First-principles data

a-Ga0.74Al0.26O1.5
functional: r2SCAN+rVV10
remark: a learned potential made the glass
mass per unit volume: 4.824 g/cm³
Young's modulus: 132.163 GPa
cation coordination number (mean): 4.596
avg. bond length: 1.873 angstrom
E_form: -2.318 eV per atom

a-Al0.45Ta0.37Si0.18O1.96
functional: a learned potential
density (d): 4.584 g/cm³
total atom concentration: 70.742 atoms/nm³
mean coordination number (CN) of cations: 4.628

a-Al0.51Si0.49OxNy (N/(N+O) = 0.28)
functional: a learned potential
density (d): 2.778 g/cm³
total atom concentration: 82.746 atoms/nm³
mean coordination number (CN) of cations: 4.159

a-In0.85Si0.08Mg0.07O1.505
functional: r2SCAN+rVV10
remark: a learned potential made the glass
volumetric mass density: 6.30 g/cm³